At the revPBE level, a neutral Ga vacancy in beta-GaAlO3 [C2/m] (30-atom cell) shows a total magnetization of the cell of 3 μ_B and a highest spin moment of any atom of 0.362 μ_B.